Computed values

formula  space group  functional  ρλ along the worst axis [×10⁻¹⁶ Ω m²]
La₃Zn₂Ge₄  C2/m, #12  r²SCAN  35.1